Simulation summary

Within r2SCAN, from the Fermi surface, In5Sn3 [Cmcm] is found to have a mean plasma frequency of 3.83 eV.
Pd3HgTl2 [P6/mmm] was studied in r2SCAN, from the Fermi surface, where its mean plasma frequency equals 5.53 eV.
LaIrSi-type BaPtAs was studied in r2SCAN, from the Fermi surface, where its mean plasma frequency equals 1.47 eV.
Within r2SCAN+rVV10, from the Fermi surface, BiTa2TeSe3 [R3m] is found to have a mean plasma frequency of 3.02 eV.
Within r2SCAN+rVV10, from the Fermi surface, NdIrPt2Be2 [Cccm] is found to have a mean plasma frequency of 5.17 eV.
CaInN [P4/nmm] was studied in r2SCAN+rVV10, from the Fermi surface, where its mean plasma frequency equals 4.81 eV.
Within r2SCAN+rVV10, from the Fermi surface, InTi2Si2N5 [R-3m] is found to have a mean plasma frequency of 5.32 eV.
HfTaTe [P4/nmm] was studied in r2SCAN, from the Fermi surface, where its mean plasma frequency equals 3.04 eV.
Within r2SCAN, from the Fermi surface, ScRuB2 [Pnma] is found to have a mean plasma frequency of 1.97 eV.
Within PBEsol, from the Fermi surface, Li3Pd4Pb [P4/mmm] is found to have a mean plasma frequency of 5.78 eV.
Mo2MnRh3 [P4/mmm] was studied in r2SCAN, from the Fermi surface, where its mean plasma frequency equals 5.45 eV.
Within r2SCAN+rVV10, from the Fermi surface, Lu2Ni2Pb [Cmmm] is found to have a mean plasma frequency of 4.88 eV.